{"formula": "GaLaBaO4", "sg": "No. 107", "xc": "r2SCAN", "largest coupling of a longitudinal thickness vibration [%]": 2.0, "largest longitudinal piezoelectric strain coefficient [pC/N]": 10.0, "largest longitudinal piezoelectric stress coefficient [C/m²]": 1.21, "largest transverse coefficient e31,f of a clamped film [C/m²]": 1.89, "largest longitudinal piezoelectric voltage coefficient [mV m/N]": 29.0, "largest harvesting figure e31,f²/ε [GPa]": 11.0}
{"formula": "TiO(SeO4)", "sg": "Pnma", "xc": "HSE06", "theoretical band gap [eV]": 3.85}
{"formula": "Cs2GeTe2S", "sg": "No. 12", "xc": "r2SCAN+rVV10", "volume [Å³ per atom]": 41.0}
{"formula": "MgBaNH", "sg": "No. 160", "xc": "r2SCAN", "volume [Å³ per atom]": 17.1}
{"formula": "Zr2NiN2", "sg": "No. 139", "xc": "r2SCAN", "formation energy [eV per atom]": -1.56}
{"formula": "Ga3Y2", "sg": "No. 63", "xc": "r2SCAN", "largest atomic moment [μB]": 0.10, "magnetisation [T]": 0.03, "size of the spin polarisation at Fermi level [%]": 11, "lead of parallel spins over the best other order [meV per magnetic atom]": 9}
{"formula": "vacancy-ordered double perovskite Cs2SnBr6", "sg": "Fm-3m", "xc": "r2SCAN", "volume [Å³ per atom]": 36.8}
{"formula": "NaCaTi2VSiO10", "sg": "C2", "xc": "r2SCAN", "density [g/cm³]": 3.46, "cohesive energy [eV/atom]": 6.21}
{"formula": "YInS2", "sg": "R-3m", "xc": "PBE", "formation energy [eV per atom]": -1.44}
{"formula": "PbI2", "sg": "No. 58", "lab value": "PbI2 (P-3m1): static permittivity 20.8", "xc": "r2SCAN+rVV10", "static dielectric constant": 21.5}
{"formula": "GaSiS", "sg": "No. 166", "xc": "a fit to the RPA's screening (on r2SCAN's bands)", "inverse range of the screening [Å⁻¹]": 1.23}
{"formula": "SnNaP", "sg": "No. 156", "xc": "r2SCAN+rVV10", "volume [Å³ per atom]": 25.3}
{"formula": "NaYRuH6", "sg": "F-43m", "xc": "at 0 K, r2SCAN", "largest clamped Pockels coefficient r [pm/V]": 9.18, "largest clamped n³r [pm/V]": 99.4, "clamped n³r over the permittivity along the field in the best direction [pm/V]": 8.42}
{"formula": "MgCs2GeSe4", "sg": "No. 121", "xc": "GW (G0W0 from r2SCAN)", "theoretical band gap [eV]": 3.85}
{"formula": "TlBH4", "sg": "No. 62", "xc": "r2SCAN", "formation energy [eV per atom]": -0.08}
{"formula": "RuPSe", "sg": "No. 14", "case": "temperature: 300", "xc": "Boltzmann equation in PET-MAD, on a structure that the potential relaxed and DFT didn't", "mean lattice thermal conductivity at 300 K by the Boltzmann equation in a learned potential [W/(m K)]": 23.67, "lattice thermal conductivity in its best direction at 300 K by the Boltzmann equation in a learned potential [W/(m K)]": 26.06, "lattice thermal conductivity in its worst direction at 300 K by the Boltzmann equation in a learned potential [W/(m K)]": 20.1, "ratio of the best direction's lattice thermal conductivity to the worst's at 300 K by the Boltzmann equation in a learned potential": 1.30, "mean lattice thermal conductivity with one isotope of each element at 300 K by the Boltzmann equation in a learned potential [W/(m K)]": 25.91, "mean width of the phonons, as a share of their frequency, at 300 K by the Boltzmann equation in a learned potential [%]": 0.3}
{"formula": "BiLiCs2O4", "sg": "No. 36", "xc": "r2SCAN", "density [g/cm³]": 5.31, "energy above competing phases [meV/atom]": 28, "cohesive energy [eV/atom]": 3.53}
{"formula": "Al3SrSi", "sg": "No. 123", "xc": "r2SCAN", "density [g/cm³]": 3.08, "energy above competing phases [meV/atom]": 61, "cohesive energy [eV/atom]": 3.70, "states at Fermi level [per eV per atom]": 0.39}
{"formula": "Hg2CdBr6", "sg": "C222", "xc": "rev-vdW-DF2", "density [g/cm³]": 5.50}
{"formula": "rock salt CdSe", "lab value": "CdSe (hexagonal, P63mc): band gap 1.7 eV", "xc": "HSE06", "theoretical least direct gap [eV]": 1.80}
{"formula": "BeSrSi", "sg": "No. 187", "xc": "anisotropic Eliashberg theory in PBEsol", "superconducting temperature by anisotropic Eliashberg theory [K]": 1.4}
{"formula": "Li2O2", "sg": "No. 12", "lab value": "Li2O2 (hexagonal, P63/mmc): density 2.31 g/cm³ (298 K)", "xc": "r2SCAN", "density [g/cm³]": 2.17, "cohesive energy [eV/atom]": 3.71}
{"formula": "cubic SnBaO3", "sg": "No. 221", "lab value": "refractive index 2.07", "xc": "an independent-particle absorption spectrum (r2SCAN, shifted to G0W0's gap)", "birefringence at 285 nm": 0.000, "refractive index at 285 nm": 2.11, "theoretical height of the onset of absorption above the band gap [eV]": 0.47}
{"formula": "TaTl2CsSe4", "sg": "No. 121", "xc": "r2SCAN+rVV10", "density [g/cm³]": 6.46, "energy above competing phases [meV/atom]": 13, "cohesive energy [eV/atom]": 3.99}